Computed values

Crystal & System & Functional & Remark & Result \\
\hline
Σ5 (310)[001] symmetric tilt coincidence-site-lattice boundary in CsCl-type RuAl with Co occupying the Ru site & Ru-site substitution, d = 1.2 Å from the GB plane, GB area per solute 0.84 nm² & r2SCAN & not checked against measurements & segregation energy from a substitutional site in bulk RuAl (negative if bound) 0.27 eV \\
Si occupying Al sites at the coincidence-lattice interface of RuAl(110) against N-terminated TiN(111) & one impurity atom per 1.64 nm², near-coincidence match of 13:21 surface cells, in-plane rotation 11.3°, misfit accommodated by straining TiN 1.7% and -1.2% & RPBE & not checked against measurements; an idealized interface, with no sites tried inside the TiN & segregation energy from a substitutional site in bulk RuAl (negative if bound) (most stable site) 0.02 eV \\